r2SCAN predicts that a single interstitial Mg atom in a-Si2N2O (defect charge +1, energetically preferred site of each cell, arithmetic mean over cells) (remark: a learned potential made the glass; the guest binds to a flaw of the glass in some cells; charge or spin leaves the guest in some cells) has a Bader charge of Mg of 1.76 e and a net spin moment of 1 μB.

r2SCAN predicts that a single interstitial Mg atom in a-LaAlO3 (q = +2, mean over supercells) (remark: a learned potential made the glass) has a Bader charge of Mg (at the start of migration) of 1.75 e, a net spin moment (at the start of migration) of 0 μB, a distance from Mg to its nearest atom (at the start of migration) of 1.94 Å and a strain energy of the glass (at the start of migration) of 3.74 eV.

r2SCAN gives magnesium on a cadmium site at a coherent twin boundary (CTB) on (111) in CdTe (F-43m) (rotational twin, charge state 0) a Bader charge of Mg (on the site nearest the fault plane) of 1.60 e, a distance from Mg to its nearest atom (on the site nearest the fault plane) of 2.805 Å, a Bader charge of Mg (far from the fault) of 1.60 e, a distance from Mg to its nearest atom (far from the fault) of 2.802 Å and a relaxation volume (far from the fault) of -3.0 Å³.

r2SCAN predicts that Mg on Al's site in CuAl2 (I4/mcm) has a Bader charge of Mg of 1.58 e, a magnetic moment of Mg of 0.0 μB, a relaxation volume of 4.1 Å³, a shortest Mg-Cu distance of 2.63 Å and a shortest Mg-Al distance of 2.85 Å.

r²SCAN on r²SCAN+rVV10 geometries gives a Mg atom (bonded to 4 C, and to 3 Ir of the surface) of intact adsorbed MgCp2 on bare Ir(111) (coverage 0.98 per nm²) (remark: partly dissociated, with a bond stretched by over 18%) a Bader charge of Mg (ground state) of 1.61 e, a Bader charge of Mg (with the core hole, counting its charge) of 1.65 e and an adsorbate's gain of Bader electrons with the core hole (which overstates the charge transfer) of 0.94.

r2SCAN predicts that magnesium on a ruthenium site at an antiphase domain boundary lying on (112) in RuAl (Pm-3m) (1/2[11-1] shift, after a sideways translation away from the ideal geometry) has a Bader charge of Mg (on the site nearest the fault plane) of 1.58 e, a distance from Mg to its nearest atom (on the site nearest the fault plane) of 2.596 Å, a Bader charge of Mg (far from the fault) of 1.57 e, a distance from Mg to its nearest atom (far from the fault) of 2.708 Å and a relaxation volume (far from the fault) of 5.6 Å³.

r2SCAN gives a Si dopant on an In site next to a Mg dopant on an In site in cubic In2O3 (charge 0, on the In site with 6 O at 2.13 to 2.23 Å, atom: Mg with 5 O at 2.05 to 2.17 Å, part of the defect) a Bader charge of Mg (ground state) of 1.70 e.

r2SCAN gives Y on Mg's site in MgO (Fm-3m) (charge +1, atom: Mg with 6 O at 2.05 to 2.16 Å, 3.1 Å from the defect) a Bader charge of Mg (ground state) of 1.67 e and a change in the Bader charge of Mg (from the perfect crystal) of 0.00 e.

r2SCAN predicts that a Mg dopant on a Zn site next to a Ga dopant on a Zn site in wurtzite ZnO (charge +1, atom: Mg with 4 O at 1.95 to 2.00 Å, part of the defect) has a Bader charge of Mg (ground state) of 1.66 e.

r2SCAN predicts that a single interstitial Mg atom in a-Ta36Si14N50 (initial guess: largest voids, structure relaxed, mean across sites) (remark: a learned potential made the glass) has a Bader charge of Mg (at the easiest hop's saddle) of 1.69 e, a Bader volume of Mg (at the easiest hop's saddle) of 5.1 Å³, a magnetic moment of Mg (at the easiest hop's saddle) of 0.0 μB and a distance from Mg to its nearest atom (at the easiest hop's saddle) of 1.98 Å.

r2SCAN predicts that a single interstitial Mg atom in a-AlN (defect charge 0, energetically preferred site of each cell, arithmetic mean over cells) (remark: a learned potential made the glass) has a Bader charge of Mg of 1.63 e and a net spin moment of 0 μB.

r2SCAN predicts that Mg on In's site at the I1 stacking fault on (0001) in InN (P63mc) (charge -1) has a Bader charge of Mg (on the site nearest the fault plane) of 1.70 e, a distance from Mg to its nearest atom (on the site nearest the fault plane) of 2.106 Å, a Bader charge of Mg (far from the fault) of 1.70 e and a distance from Mg to its nearest atom (far from the fault) of 2.106 Å.

r2SCAN gives vacancy-mediated Mg diffusion in TiAl3 (I4/mmm) (Al-site substitutional–vacancy pair, vacancy also on the Al site) a Bader charge of Mg (at the transition state) of 1.51 e, a magnetic moment of Mg (at the transition state) of 0.0 μB, a relaxation volume (at the transition state) of 4.3 Å³, a shortest Mg-Al distance (at the transition state) of 2.72 Å and a shortest Mg-Ti distance (at the transition state) of 2.88 Å.

r²SCAN+rVV10 predicts that lone Mg atom on a substrate-free pristine 1H-MoTe2 single layer (relaxed adsorption geometry) has a Bader charge of Mg of 0.56 e, a Hirshfeld moment of Mg of 0.00 μB, a net spin moment of 0 μB and a shortest Mg-Te distance of 3.18 Å.